DFT results

DFT (r2SCAN) predicts that HfPtO$_{4}$ (P2/m) has a ρ of 10.40 g cm⁻³, a signed distance to the hull of all other phases (positive above) of 36 meV per atom and a cohesive energy (E$_{coh}$) of 6.08 eV/atom.
DFT (r2SCAN) predicts that Ti$_{2}$MnO$_{4}$ spinel has a ρ of 4.56 g cm⁻³, a signed distance to the hull of all other phases (positive above) of 39 meV per atom, a cohesive energy (E$_{coh}$) of 6.24 eV/atom and a D(E$_{F}$) of 0.44 per eV per atom. In experiments on it, the density is 4.37 g/cm³ (spinel, pycnometry).
r2SCAN+rVV10 predicts that rocksalt MgO has a ρ of 3.62 g cm⁻³, a signed distance to the hull of all other phases (positive above) of -1578 meV per atom and a cohesive energy (E$_{coh}$) of 5.36 eV/atom. As measured, it has a density of 3.6 g/cm³ (periclase, cubic) and a cohesive energy of 1000 kJ/mol.
r2SCAN+rVV10 predicts that In$_{2}$TeS$_{5}$ (Pnma) has a ρ of 4.50 g cm⁻³, a signed distance to the hull of all other phases (positive above) of 89 meV per atom and a cohesive energy (E$_{coh}$) of 3.27 eV/atom.
r2SCAN+U predicts that WOF$_{2}$ (I4/m) has a ρ of 6.50 g cm⁻³ and a signed distance to the hull of all other phases (positive above) of 34 meV per atom.
DFT (r2SCAN) gives IrRh$_{3}$O$_{6}$ (R3) a ρ of 9.27 g cm⁻³, a signed distance to the hull of all other phases (positive above) of 92 meV per atom and a cohesive energy (E$_{coh}$) of 4.85 eV/atom.
DFT (r2SCAN) predicts that RbAuAl2Te4 (C2/c) has a ρ of 4.56 g cm⁻³, a signed distance to the hull of all other phases (positive above) of 59 meV per atom and a cohesive energy (E$_{coh}$) of 3.18 eV/atom.
DFT (r2SCAN) predicts that CsHfZr3As2Te4 (Pm) has a ρ of 6.02 g cm⁻³, a signed distance to the hull of all other phases (positive above) of -20 meV per atom, a cohesive energy (E$_{coh}$) of 4.77 eV/atom and a D(E$_{F}$) of 0.35 per eV per atom.
DFT (r2SCAN) predicts that Gd$_{3}$PS$_{3}$ (Pm$\bar{3}$m) has a ρ of 5.63 g cm⁻³, a signed distance to the hull of all other phases (positive above) of 118 meV per atom and a cohesive energy (E$_{coh}$) of 5.55 eV/atom.
DFT (r2SCAN) gives FeP$_{4}$ (C222$_{1}$) a ρ of 4.24 g cm⁻³, a signed distance to the hull of all other phases (positive above) of 27 meV per atom and a cohesive energy (E$_{coh}$) of 3.97 eV/atom. When FeP4 (C2221) is measured, the density is 4.22 g/cm³ (orthorhombic high-pressure (p), 298 K, X-ray density).
DFT (r2SCAN) gives fluorite-type NbH2 (Fm-3m) a ρ of 6.71 g cm⁻³, a signed distance to the hull of all other phases (positive above) of -32 meV per atom, a cohesive energy (E$_{coh}$) of 3.96 eV/atom and a D(E$_{F}$) of 0.31 per eV per atom. In the lab, it shows a cohesive energy of 4.13 eV per atom.
DFT (r2SCAN) gives Al$_{2}$Mo$_{3}$Ge$_{4}$ (C2) a ρ of 7.81 g cm⁻³, a signed distance to the hull of all other phases (positive above) of 6 meV per atom, a cohesive energy (E$_{coh}$) of 4.62 eV/atom and a D(E$_{F}$) of 0.51 per eV per atom.
DFT (r2SCAN) gives Nb$_{2}$Ta$_{5}$ (P6/mmm) a ρ of 13.76 g cm⁻³, a signed distance to the hull of all other phases (positive above) of 144 meV per atom, a cohesive energy (E$_{coh}$) of 7.38 eV/atom and a D(E$_{F}$) of 0.87 per eV per atom.
DFT (r2SCAN) gives In$_{2}$O$_{3}$ (P4$_{2}$cm) (no spin) a ρ of 7.01 g cm⁻³ and a cohesive energy (E$_{coh}$) of 4.45 eV/atom. As measured, In2O3 (cubic, Ia-3) has a density of 7.18 g/cm³ (298 K) and a cohesive energy of 4.4626 eV per atom (0 K).
r2SCAN+U predicts that RaCr2VO6 (Cmcm) has a ρ of 5.53 g cm⁻³.
DFT (r2SCAN) predicts that rocksalt ZrC has a ρ of 6.55 g cm⁻³, a signed distance to the hull of all other phases (positive above) of -64 meV per atom, a cohesive energy (E$_{coh}$) of 7.65 eV/atom and a D(E$_{F}$) of 0.13 per eV per atom. As measured, it has a density of 6.56 g/cm³ (cubic, theoretical) and a cohesive energy of 1530 kJ/mol (B1).